Formula	Symmetry	Case	Theory	Remark	Result	experimental value
InGaSe2	R3m	sheet, 1 layer	BLYP+D3(BJ)	doubtful	ionization potential 5.74 eV	-
ZnSiN2	P3m1	(11-20) surface, 6.1 Å film	HSE06@PBE	-	calculated smallest direct gap 2.747 eV	-
Ta2Nb2CN3	P3m1	Bi substituting for Nb (next to 6 N), 12.5% Bi	PBE	-	lattice constant a 3.006 Å; lattice constant c 11.64 Å; mean distance from the doped site to its 6 nearest neighbours 2.448 Å; change in volume per atom 2.745 %	-
CoRuGeSi	P2$_1$, #4	(100) surface, 9.2 Å thick layer	LDA	-	net moment 0.00 μB per atom	-
hexagonal close-packed lanthanum	-	(10$\bar{1}$0) surface, 9.5 Å thick layer	PBEsol	-	mean distance to the nearest neighbour 3.556 Å; distance between the film's outermost nuclei 7.220 Å; shortest distance between two atoms 3.552 Å	-
beta-indium monoselenide	-	two-dimensional (2D) nanosheet, 2-layer slab	PET-OMat-S+D3(BJ) (machine-learned potential)	-	lowest optical phonon at the zone centre (negative if imaginary) 11.61 cm⁻¹	-
Ga4P2AsSb	R3m	-	HSE03	-	calculated gap between filled and empty levels 0.038 eV	-
Zn$_3$MgKAsO$_3$	Amm2, #38	-	PBE	doubtful	hole mass (harmonic mean over directions) 0.319 m_e	-
Co2FeAl	Fm-3m	(110) surface, 8.0 Å film	WC	doubtful: it includes the strain energy of another functional's geometry	surface energy 2.78 J/m²	-
tetragonal WSi2	I4/mmm	(101) surface, 5.9 Å film	PBEsol	-	mean distance to the nearest neighbour 2.539 Å; distance between the film's outermost nuclei 4.701 Å; shortest distance between two atoms 2.532 Å	-
Co$_3$Ge$_2$	P$\bar{6}$m2, #187	(11$\bar{2}$0) surface, 3.9 Å thick layer	PBE	doubtful: it includes the strain energy of another functional's geometry	surface energy 1.40 J/m²	-
diphosphorus trisulfide	P$\bar{1}$, #2	two-dimensional (2D) nanosheet, 1 ML	PET-MAD-S 1.6+D3(BJ) (machine-learned potential)	-	cleavage energy 0.28 J/m²	-
In$_6$TeSe$_3$S$_2$	-	point defect $\mathrm{I_{S}}$ in a sheet, 1-in-6 replacement	PBE+D4	doubtful: it includes the strain energy of another functional's geometry	substitution energy 1.01 eV	-
NiRuSi$_2$	P2$_1$, #4	(001) surface, 4.6 Å thick layer	PBE	doubtful: it includes the strain energy of another functional's geometry	surface energy 1.76 J/m²	-
wurtzite magnesium telluride	-	(11$\bar{2}$0) surface, 13.8 Å thick layer	PET-OMAD-S+D3(BJ) (machine-learned potential)	-	surface energy 0.51 J/m²	-
InBiSe$_3$	C2/m, #12	-	PET-OMat-S+D3(BJ) (machine-learned potential)	without LO-TO splitting	top optical phonon 192 cm⁻¹	-
ordered W$_{0.8}$Mo$_{0.2}$	R$\bar{3}$m, #166	(0001) surface, 4.6 Å thick layer	PBE	doubtful: it includes the strain energy of another functional's geometry	surface energy 3.58 J/m²	-
Ag$_2$Li$_3$	P4/mmm, #123	-	PET-OMAD-S (machine-learned potential)	-	energy of formation -0.15 eV per atom	-
Ti$_2$CN	P4/mmm, #123	neutral point defect $\mathrm{V_{N}}$, 32-atom simulation cell	LDA	-	density of states within about 0.4 eV of the Fermi level 0.309 states/eV per atom	-
titanium	Fm$\bar{3}$m, #225	(001) surface, 18.3 Å thick layer	PBEsol	-	density of states within about 0.2 eV of the Fermi level 1.842 states/eV per atom	-
Cd2SnO4	Pbam	(010) surface, 14.9 Å film	HSE06@PBE	-	electron affinity 5.19 eV	-
hexagonal diamond tin	-	(0001) surface, H-terminated 3.9 Å slab	r2SCAN+D3(BJ)	-	electron affinity 4.37 eV	-
Al$_2$GaAs$_3$	I$\bar{4}$m2, #119	(100) surface, 4.0 Å thick layer	r2SCAN+D3(BJ)	-	ionization potential 5.77 eV	-
α-quartz SiO2	P3221	(0001) surface, 5.5 Å film	rSCAN	-	electron affinity 4.56 eV	SiO2 (amorphous): electron affinity 0.9 eV (300 K, approximate)
ordered Ge$_{0.5}$Si$_{0.5}$O$_2$	C222$_1$, #20	(110) surface, 10.2 Å thick layer	PBE	-	electron affinity 4.37 eV	-
t-tellurium	-	(0001) surface, 6.0 Å thick layer	PBEsol	-	electron affinity 4.90 eV	Te (P3121): electron affinity 4.6 eV
VTa$_2$C$_3$	-	thin film exposing the (001) face, ~14 Å slab cut parallel to {110} of the cubic parent structure, with Mo occupying the outermost Ta sites	PBE	-	density of states within about 0.2 eV of the Fermi level 0.500 states/eV per atom	-
ordered GeS$_{0.2}$Te$_{0.8}$	Cm, #8	neutral point defect $\mathrm{V_{Ge}}$ (site 2 of 5), 30-atom host supercell, chemical potentials taken from the elemental phases	PET-OMAD-S (machine-learned potential)	-	defect formation energy 0.16 eV	-
ZrSeTe	-	point defect $\mathrm{Y_{Zr}}$ in a sheet, with 25% yttrium	SCAN	-	work function 5.72 eV	-
TiZrCSe	R3m, #160	point defect $\mathrm{P_{Se}}$, 1-in-7 replacement	PBEsol	-	density of states within about 0.4 eV of the Fermi level 0.363 states/eV per atom	-
ZnAl2O4 spinel	Fd-3m	-	HSE03	-	calculated widest gap near the Fermi level 5.700 eV; calculated gap between filled and empty levels 5.700 eV	-
ordered NiGe$_{0.5}$Si$_{0.5}$	P2$_1$, #4	-	PET-OMat-S (machine-learned potential)	-	volume 12.3 Å³ per atom	-